Simulation summary

At the HSE level, monoclinic HfY2S5 (C2/m, #12) shows a calculated Eg^dir of 2.57 eV and a calculated Eg (with SOC) of 2.31 eV. According to HSE, rhombohedral GaFe3Ta2As (R3m, #160) has a calculated Eg^dir of 1.67 eV. According to HSE, tetragonal SnHgAg2S4 (I-4, #82) has a calculated Eg^dir of 1.09 eV and a calculated Eg (with SOC) of 1.08 eV. Experiment gives SnHgAg2S4 (orthorhombic) a band gap of 1.45 eV (77 K). Experiment gives SnHgAg2S4 (wurtzite-stannite, Pmn21) a band gap of 1.32 eV. According to HSE, Nb2O5 (P64) has a calculated Eg^dir of 4.04 eV. As measured, Nb2O5 (orthorhombic, Pbam) has a band gap of 3.5 eV. According to r2SCAN+rVV10, rhombohedral AcSBr (R-3m, #166) has a calculated Eg^dir of 3.58 eV. At the HSE level, orthorhombic Ga2GeO5 (Pnnm, #58) shows a calculated Eg^dir of 4.48 eV. At the HSE06+D3 level, monoclinic CdHgGeS4 (Pc, #7) shows a calculated Eg^dir of 2.69 eV, a calculated Eg (with SOC) of 2.67 eV, a mass per unit volume of 5.20 g/cc and an energy relative to the most stable decomposition products of 10 meV per atom. According to r2SCAN0, ScNb3O6 (P6322) has a calculated Eg^dir of 2.77 eV, a mass per unit volume of 5.97 g/cc and an energy relative to the most stable decomposition products of -40 meV per atom.